## RbYCr2O6 in P4/mmm, -3.6% uniaxial deformation along [100], cell otherwise fixed
MACE-MPA-0 (machine-learned potential) results
E_strain: 11.39 meV per atom
tension-positive uniaxial stress: -9.136 GPa

## SiGe in Ama2, [100] axis strained uniaxially by +0.8%
PET-MAD-S 1.6 (machine-learned potential) results
E_strain: 0.518 meV per atom
tension-positive uniaxial stress: 0.967 GPa

## In2TeS in Fmmm, (100) plane strained biaxially by +2%, remaining dimensions unchanged
PET-MAD-S 1.6 (machine-learned potential) results
E_strain: 3.147 meV per atom
average of the two in-plane principal stresses (tension taken as positive): 0.810 GPa

## PtAu in P-6m2, +1% uniaxial strain along [0001]
PET-OMat-S (machine-learned potential) results
E_strain: 0.747 meV per atom
tension-positive uniaxial stress: 1.414 GPa